Simulation summary

Ba2Al7Si in No. 115
functional: DFT-PBEsol
elastic constant C33: 111.8 GPa
elastic constant C44: 40.16 GPa
Poisson's ratio (Hill average): 0.252
longitudinal speed of sound in a polycrystal: 5.300 km/s
transverse speed of sound in a polycrystal: 3.050 km/s
elastic Debye temperature: 356.7 K

Na3TaS4 in No. 121
functional: DFT-PBEsol
elastic constant C33: 28.98 GPa
elastic constant C44: 6.45 GPa
Poisson's ratio (Hill average): 0.389
longitudinal speed of sound in a polycrystal: 3.351 km/s
transverse speed of sound in a polycrystal: 1.429 km/s
elastic Debye temperature: 158.6 K

AgTl2AsTe2 in I-4m2
functional: DFT-PBEsol
elastic constant C33: 52.93 GPa
elastic constant C44: 19.42 GPa
Poisson's ratio (Hill average): 0.357
longitudinal speed of sound in a polycrystal: 2.906 km/s
transverse speed of sound in a polycrystal: 1.372 km/s
elastic Debye temperature: 143.5 K

La3TeS2 in No. 164
functional: hybrid DFT (HSE06)
elastic constant C33: 104.6 GPa
elastic constant C44: 59.16 GPa
Poisson's ratio (Hill average): 0.288
longitudinal speed of sound in a polycrystal: 4.532 km/s
transverse speed of sound in a polycrystal: 2.472 km/s
elastic Debye temperature: 271.0 K

In4Sb3Se in No. 121
functional: DFT-PBEsol
elastic constant C33: 48.77 GPa
elastic constant C44: 12.57 GPa
Poisson's ratio (Hill average): 0.377
longitudinal speed of sound in a polycrystal: 3.136 km/s
transverse speed of sound in a polycrystal: 1.393 km/s
elastic Debye temperature: 143.9 K

MgCdPd3Si in No. 160
functional: DFT-PBEsol
elastic constant C33: 268.2 GPa
elastic constant C44: 49.44 GPa
Poisson's ratio (Hill average): 0.316
longitudinal speed of sound in a polycrystal: 5.108 km/s
transverse speed of sound in a polycrystal: 2.650 km/s
elastic Debye temperature: 351.3 K

Cs4ZnAs2 in No. 166
functional: DFT-PBEsol
elastic constant C33: 31.28 GPa
elastic constant C44: 3.90 GPa
Poisson's ratio (Hill average): 0.302
longitudinal speed of sound in a polycrystal: 2.293 km/s
transverse speed of sound in a polycrystal: 1.220 km/s
elastic Debye temperature: 115.3 K

Y4C2SbAs in P-6m2
functional: DFT-PBEsol
elastic constant C33: 183.9 GPa
elastic constant C44: 60.36 GPa
Poisson's ratio (Hill average): 0.283
longitudinal speed of sound in a polycrystal: 5.223 km/s
transverse speed of sound in a polycrystal: 2.875 km/s
elastic Debye temperature: 348.2 K

Ba2Mg2As2O in I4/mmm
functional: DFT-PBEsol
elastic constant C33: 66.18 GPa
elastic constant C44: 20.93 GPa
Poisson's ratio (Hill average): 0.212
longitudinal speed of sound in a polycrystal: 4.148 km/s
transverse speed of sound in a polycrystal: 2.506 km/s
elastic Debye temperature: 289.7 K

CaAl3Zn in No. 107
functional: DFT-PBEsol
elastic constant C33: 153.4 GPa
elastic constant C44: 57.09 GPa
Drude plasma energy (mean over directions): 4.658 eV
Drude plasma energy (in the basal plane): 5.436 eV
Drude plasma energy (along c): 2.449 eV
resistivity times mean free path, ρλ (mean over directions): 20.73 10⁻¹⁶ Ω m²

Cu2AgAlS4 in No. 121
functional: DFT-PBEsol
elastic constant C33: 98.15 GPa
elastic constant C44: 23.45 GPa
Poisson's ratio (Hill average): 0.415

Pb2CaBiBr2Cl in No. 123
functional: hybrid DFT (HSE06)
elastic constant C33: 65.32 GPa
elastic constant C44: 9.16 GPa
Poisson's ratio (Hill average): 0.316
longitudinal speed of sound in a polycrystal: 2.903 km/s
transverse speed of sound in a polycrystal: 1.505 km/s
elastic Debye temperature: 152.9 K

Ga3AsSb2 in No. 156
functional: DFT (r2SCAN)
elastic constant C33: 122.9 GPa
elastic constant C44: 33.35 GPa
Poisson's ratio (Hill average): 0.236
Vickers hardness (empirical estimate): 5.589 GPa
longitudinal speed of sound in a polycrystal: 4.439 km/s
transverse speed of sound in a polycrystal: 2.608 km/s

Ba2Zn in No. 140
functional: DFT-PBEsol
elastic constant C33: 30.00 GPa
elastic constant C44: 4.14 GPa
Drude plasma energy (mean over directions): 3.105 eV
Drude plasma energy (in the basal plane): 2.962 eV
Drude plasma energy (along c): 3.374 eV
resistivity times mean free path, ρλ (mean over directions): 20.03 10⁻¹⁶ Ω m²

Ga2Al3P2N3 in R3m
functional: DFT-PBEsol
elastic constant C33: 285.1 GPa
elastic constant C44: 55.54 GPa
Poisson's ratio (Hill average): 0.290
Vickers hardness (empirical estimate): 9.064 GPa
longitudinal speed of sound in a polycrystal: 7.336 km/s
transverse speed of sound in a polycrystal: 3.988 km/s

ZrPd3Si2 in No. 191
functional: DFT (r2SCAN)
elastic constant C33: 301.2 GPa
elastic constant C44: 59.91 GPa
Poisson's ratio (Hill average): 0.372
longitudinal speed of sound in a polycrystal: 5.386 km/s
transverse speed of sound in a polycrystal: 2.434 km/s
elastic Debye temperature: 324.8 K

TiMoVCrC2 in No. 99
functional: HSEsol
elastic constant C33: 539.5 GPa
elastic constant C44: 153.0 GPa
Poisson's ratio (Hill average): 0.240
longitudinal speed of sound in a polycrystal: 8.741 km/s
transverse speed of sound in a polycrystal: 5.115 km/s
elastic Debye temperature: 766.0 K

CsInW2O8 in No. 164
functional: DFT-PBEsol
elastic constant C33: 22.70 GPa
elastic constant C44: 12.98 GPa
Poisson's ratio (Hill average): 0.253
longitudinal speed of sound in a polycrystal: 3.061 km/s
transverse speed of sound in a polycrystal: 1.760 km/s
elastic Debye temperature: 213.4 K

NbSiBi in No. 129
functional: DFT-PBEsol
elastic constant C33: 191.3 GPa
elastic constant C44: 101.8 GPa
Poisson's ratio (Hill average): 0.217
longitudinal speed of sound in a polycrystal: 5.042 km/s
transverse speed of sound in a polycrystal: 3.032 km/s
elastic Debye temperature: 373.4 K

Mg2Y3Sc in No. 123
functional: DFT-PBEsol
elastic constant C33: 45.08 GPa
elastic constant C44: 39.31 GPa
Poisson's ratio (Hill average): 0.296
longitudinal speed of sound in a polycrystal: 4.369 km/s
transverse speed of sound in a polycrystal: 2.352 km/s
elastic Debye temperature: 260.9 K

Rb2CdF2Br2 in No. 139
functional: BEEF-vdW
elastic constant C33: 30.57 GPa
elastic constant C44: 5.34 GPa
Poisson's ratio (Hill average): 0.287
longitudinal speed of sound in a polycrystal: 2.854 km/s
transverse speed of sound in a polycrystal: 1.561 km/s
elastic Debye temperature: 170.4 K

Zr2Ag2GaAl in No. 187
functional: DFT-PBEsol
elastic constant C33: 136.2 GPa
elastic constant C44: 55.77 GPa
Drude plasma energy (mean over directions): 4.458 eV
Drude plasma energy (in the basal plane): 2.751 eV
Drude plasma energy (along c): 6.670 eV
resistivity times mean free path, ρλ (mean over directions): 10.45 10⁻¹⁶ Ω m²

LaScNi4In2 in No. 187
functional: hybrid DFT (HSE06)
elastic constant C33: 122.0 GPa
elastic constant C44: 26.84 GPa
Poisson's ratio (Hill average): 0.351
longitudinal speed of sound in a polycrystal: 4.178 km/s
transverse speed of sound in a polycrystal: 2.000 km/s
elastic Debye temperature: 256.4 K

BaScAl in No. 129
functional: hybrid DFT (HSE06)
elastic constant C33: 42.73 GPa
elastic constant C44: 14.66 GPa
Poisson's ratio (Hill average): 0.242
longitudinal speed of sound in a polycrystal: 4.046 km/s
transverse speed of sound in a polycrystal: 2.361 km/s
elastic Debye temperature: 242.2 K

MgAgAs in No. 129
functional: hybrid DFT (HSE06)
elastic constant C33: 113.5 GPa
elastic constant C44: 34.89 GPa
Poisson's ratio (Hill average): 0.315
longitudinal speed of sound in a polycrystal: 4.370 km/s
transverse speed of sound in a polycrystal: 2.269 km/s
elastic Debye temperature: 282.9 K

Ta3ZrC4 in P-6m2
functional: DFT-PBEsol
elastic constant C33: 521.6 GPa
elastic constant C44: 107.5 GPa
Poisson's ratio (Hill average): 0.296
longitudinal speed of sound in a polycrystal: 6.334 km/s
transverse speed of sound in a polycrystal: 3.411 km/s
elastic Debye temperature: 505.1 K

Zr4PdLi in P4/mmm
functional: hybrid DFT (HSE06)
elastic constant C33: 67.80 GPa
elastic constant C44: 54.84 GPa
Poisson's ratio (Hill average): 0.287
longitudinal speed of sound in a polycrystal: 4.336 km/s
transverse speed of sound in a polycrystal: 2.370 km/s
elastic Debye temperature: 286.7 K

Ti2Al in P63/mmc
functional: DFT-PBEsol
elastic constant C33: 233.9 GPa
elastic constant C44: 70.56 GPa
Poisson's ratio (Hill average): 0.261
longitudinal speed of sound in a polycrystal: 7.119 km/s
transverse speed of sound in a polycrystal: 4.050 km/s
elastic Debye temperature: 531.2 K

YRh2NiB in No. 123
functional: hybrid DFT (HSE06)
elastic constant C33: 314.6 GPa
elastic constant C44: 67.51 GPa
Poisson's ratio (Hill average): 0.299
longitudinal speed of sound in a polycrystal: 5.883 km/s
transverse speed of sound in a polycrystal: 3.152 km/s
elastic Debye temperature: 437.4 K

ZrO2 in P42/nmc, at 5 GPa
functional: DFT (r2SCAN)
elastic constant C33: 347.0 GPa
elastic constant C44: 46.00 GPa
Poisson's ratio (Hill average): 0.315
longitudinal speed of sound in a polycrystal: 7.354 km/s
transverse speed of sound in a polycrystal: 3.822 km/s
elastic Debye temperature: 572.1 K
lab value: ZrO2 (phase not stated) at ambient pressure: longitudinal speed of sound 7020 m/s (ceramic, sample density 5.70 g/cm3), transverse speed of sound 3660 m/s (ceramic, sample density 5.70 g/cm3); ZrO2 (tetragonal, P42/nmc) at ambient pressure: Poisson's ratio 0.32 (ceramic)

SrCaHg2Sn2 in No. 156
functional: DFT (r2SCAN)
elastic constant C33: 51.86 GPa
elastic constant C44: 35.34 GPa
Poisson's ratio (Hill average): 0.245
longitudinal speed of sound in a polycrystal: 3.265 km/s
transverse speed of sound in a polycrystal: 1.897 km/s
elastic Debye temperature: 206.9 K

LuIn2GaO6 in No. 187
functional: DFT-PBEsol
elastic constant C33: 242.8 GPa
elastic constant C44: 64.21 GPa
Poisson's ratio (Hill average): 0.346
longitudinal speed of sound in a polycrystal: 5.671 km/s
transverse speed of sound in a polycrystal: 2.751 km/s
elastic Debye temperature: 393.8 K